Computed values

compound	theory	remark	W$_{sep}$ [J m-2]	adhesion work (no more than twice the surface energy of the metal) [J m-2]	contact angle θ [°]
Ir(001) on PbO(001) (litharge structure)	r2SCAN+rVV10	this method failed a lab check: a work of adhesion's change between two substrates	1.54	1.54	125